PET-OMat-S (machine-learned potential) run on Sn4BNS2 (space group P-3m1) finished: energy of formation = 0.2 eV/atom
PBE+D3(BJ) run on Ga8Te2Se5S (space group Pm) finished: energy of formation = -0.5 eV/atom
PBE+D3(BJ) run on Sb10S3 (space group R-3m) finished: energy of formation = -0.1 eV/atom
MACE-MPA-0+D3(BJ) (machine-learned potential) run on RbCuH2O2 (space group C2) finished: energy of formation = -1.1 eV/atom
DFT (PBEsol) run on TiNb2N3 (space group P-3m1) (remark: doubtful: it includes the strain energy of another functional's geometry) finished: energy of formation = -1.6 eV/atom
DFT (PBEsol) run on Na2PdGeO4 (space group P-3m1) finished: energy of formation = -0.9 eV/atom
MACE-MPA-0 (machine-learned potential) run on CoCuNi (space group P3m1) finished: energy of formation = 0.1 eV/atom
MACE-MPA-0 (machine-learned potential) run on AlGaAs2 (space group F-43m) finished: energy of formation = -0.4 eV/atom